Calculations on a Br atom (bonded to Si; accepting an H bond from O; one of 3 alike) of intact adsorbed SiBr4 on OH-terminated amorphous HfO$_{2}$ (6.7 OH nm⁻²) (coverage 0.84 per nm²) with HSE06 ΔSCF on r²SCAN+rVV10 geometries (remark: its lab check passed, but had no case like this; one small patch, and a learned potential made the glass; at best metastable, as a reacted form is lower) yield a Br 3d5/2 core ionization energy (relative to the vacuum level of the surface with no adsorbate, calibrated using one experimental peak) of 73.02 eV.